Simulation summary

| Formula | Space group | Case | Method | Remark | Result |
|---|---|---|---|---|---|
| EuGe2-type barium silicide | - | -0.75% isotropic strain within the (11-20) plane | r²SCAN+D3(BJ) | - | near-Fermi-level density of states (DOS, window half-width ≈ 0.2 eV) 0.296 states/eV per atom; average band velocity magnitude at E_F 5.885 10⁵ m/s |
| InAu6Sr2 | No. 225 | - | vdW-DF3-opt2 | doubtful | near-Fermi-level density of states (DOS, window half-width ≈ 0.2 eV) 0.251 states/eV per atom |
| Sc4GeSe3 | No. 65 | - | HISS | - | computed band gap E_g 0.00 eV |
| gadolinium oxytelluride | No. 139 | - | PBEsol | - | magnetic moment per atom 2.80 μB per atom |
| inverse perovskite InTi3N | - | -1.6% axial strain in the [001] direction | MS-PBEl | - | cell volume per atom 14.8 Å³/atom |
| InGaMgS4 | R3m | - | PBEsol | - | K_0 72 GPa |
| RbTlP | C2/m | - | HSE06 | - | computed minimum direct band gap 0.437 eV |
| Co9Cr2Ti | No. 123 | - | r2SCAN | - | density ρ 9.005 g cm⁻³; average distance from each atom to its closest neighbor 2.404 Å; unit-cell edge length a 3.471 Å; cell parameter along the c axis 10.44 Å; Co-site bond length averaged over the 12 nearest neighbours 2.457 Å |